First-principles data

bare amorphous Al2O3 substrate, C atom (in C2H3O2; bonded to 3 H and C) of reacted acetic acid (split into C2H3O2 (on Al) and H (on O)), surface coverage 0.90 nm⁻²
functional: PBEsol ΔSCF on r2SCAN+rVV10 geometries
remark: one small patch, and a learned potential made the glass; other products may be lower
C 1s core ionization energy (relative to the vacuum level of the surface with no adsorbate, calibrated using one experimental peak): 290.99 eV

gaseous InMe3(OH2), name: aquatrimethylindium
functional: G0W0@ωB97X-D3(BJ)//ωB97X-D3(BJ)
binding energy of the occupied level numbered 1 from the HOMO, degenerate sets counted once: 8.9 eV

the transition state of the gas-phase protolysis WCl6 + HBr → WBrCl5 + HCl, singlet path
functional: ωB97X-D3(BJ)
bond-breaking W···Cl distance: 2.56 Å
breaking-bond W-Cl MBO: 0.70
bond-breaking H···Br distance: 1.55 Å
breaking-bond H-Br MBO: 0.65
r(W–Br) for the bond being formed: 2.80 Å
Mayer bond order of the forming W-Br bond: 0.56

amorphous SiO2 with 4.1 OH/nm², band of the symmetric C-H stretch of CH3 bonded to O (the lower in wavenumber of 2 such; one mode per cell) at the reacting site after the step O-H* + O-Hf(OMe)3* → (O)2Hf(OMe)2* + MeOH (earlier: Hf(OMe)4 monomer binds at O-H and loses OMe as MeOH), cell area 1.5 nm²
functional: r2SCAN+rVV10
remark: not checked against measurements; one small patch, and a learned potential made the glass; the product may have lower forms
IR intensity per cell from the dynamic dipole normal to the surface: 1.5 km/mol